Calculated properties

- As dangling bond backed by one each of Al, Ga and In, with an O atom added, near the interface of Al₂O₃ on As-terminated In₀.₅Ga₀.₅As(001), depth 0.8 Å in In₀.₅Ga₀.₅As from interface 2, between its lower As-terminated (001) face and Al₂O₃: DFT-r2SCAN (remark: one site in one model; a metastable level in HSE06; a lower structure may be missing; the passivant also bonds to other atoms; the same calculation in HSE06 missed its lab check) Et − Ev (0/-1), In₀.₅Ga₀.₅As 0.09 eV
- Ge(001)-(2×1):Cl, reaction AsH3(g) + Cl* → AsH2* + HCl(g) (exchange with a surface group; the two bonds swap partners) at a surface Ge atom, A = 2.56 nm² per surface cell: ωB97M-V//r2SCAN+rVV10 (remark: not checked against measurements; a higher saddle may lie on the way; the saddle covers only a later part of the step) forward reaction barrier from the adsorbed state 0.71 eV, transition state energy with respect to the isolated reactants 0.55 eV, overall barrier height, largest energy difference between any state and a later, higher one, counting desorption 0.71 eV
- rutile TiO₂, Pd_Ti, defect charge +2, total spin 1, approximate point group Cs: PBEsol on HSE06 geometries (remark: a lower, rearranged state exists) summed spin population Σρ(O) 1.87 electrons, summed spin population Σρ(Pd) 0.26 electrons, summed spin population Σρ(Ti) -0.13 electrons
- OH⁻-mediated Si–O bond scission in aqueous SiF₃-OTi(OH)₃ (a molecular model of titanium silicate), explicit solvation by 3 further H2O, 1 mol dm⁻³ etchant, by an associative mechanism: PBE0-D3(BJ)/SMD//B3LYP-D4 (remark: this method missed its lab check; the change with temperature is unreliable; the metal has fewer neighbors than in many solids, so may react far more easily than its film; the metal may hold too few waters; forms with a further bridge, which can be much lower, were left out) per-bond log10 TST rate (rate in s⁻¹) for 1 M etchant at T = 80 °C 2.1